According to HSE06, C substituting for O, with H added, near the a-SiO2/a-InGaZnO4 interface (6.4 Å from interface 2 on the amorphous InGaZnO4 side) (remark: one site in one model; includes a wider rearrangement of the stack; an unsure charge correction; its depth differs with its charge; not checked against measurements) has an E_bind (> 0 if bound) relative to interstitial H 6.0 Å into amorphous InGaZnO4, EF at VBM (a-InGaZnO4) of -0.06 eV and a binding energy (positive if bound) relative to interstitial H 6.0 Å into the amorphous InGaZnO4, Fermi level at mid-gap of amorphous InGaZnO4 of -0.06 eV.